Simulation summary

Task: estimate the HSE06 result for LaLiSTe (R-3m) (+1.5% biaxial strain parallel to (10-10)).
Answer: computed smallest direct gap 3.273 eV, energy relative to the unstrained cell 2.550 meV/atom and mean in-plane stress, positive in tension 0.969 GPa

Q: What does TPSS give for chalcopyrite beryllium silicon nitride (+1.5% biaxial strain parallel to (100))?
A: The computed band gap is 3.5 eV.

Q: What does HSE06 give for BeHg2Zn2Te5 (R3m)?
A: The computed band gap is 0.9 eV.

Q: What does HISS give for Rb2KCu3Cl6 (C2/m)?
A: The computed band gap is 5.5 eV.

Q: What does LDA give for In4NAs2P (R3m)?
A: The volume is 24 Å³/atom.

Task: estimate the HSE06 result for Ag2Hg4B2Se3S5 (P1).
Answer: volume 22 Å³/atom

Q: What does PBEsol give for RbSnScF6 (P1)?
A: The transverse speed of sound in a polycrystal is 1.445 km/s and the elastic Debye temperature is 184.1 K.

Task: estimate the PBEsol result for Zr4AuCu (I422).
Answer: formation energy -0.3 eV/atom

Q: What does N12 give for cadmium silicon phosphide chalcopyrite (uniaxial [100] strain of +1.5%, laterally clamped) (remark: without LO-TO splitting)?
A: The highest zone-center phonon is 479 cm-1.

Q: What does r²SCAN-L give for TiSiO4 (Pnc2)?
A: The electron effective mass is 2.50 m_e.

Task: estimate the HSEsol result for Sr2TeCl2 (P-3m1).
Answer: computed band gap 3.8 eV

Task: estimate the r²SCAN result for Ge2N2O (Cmc2_1) (uniaxial strain ∥ [010]: +2%).
Answer: longest distance from O to its first shell of neighbours 1.758 Å and mean transverse strain -0.324 %